First-principles data

We ran HSE on Au on Al's site in wurtzite AlN (P63mc) (charge 0, spin 1, about C1 symmetry, nucleus: Au with 4 N at 2.11 to 2.18 Å, part of the defect and with the most spin) (remark: transition-metal guests' couplings missed their lab check; the orbital term is left out, and may be large) and found that its principal ¹⁹⁷Au hyperfine value (smallest in size) is -94.1 MHz, its principal ¹⁹⁷Au hyperfine value (middle in size) is -102 MHz, its principal ¹⁹⁷Au hyperfine value (largest in size) is -116 MHz and its core-polarization part of the isotropic ¹⁹⁷Au hyperfine coupling is -45.5 MHz.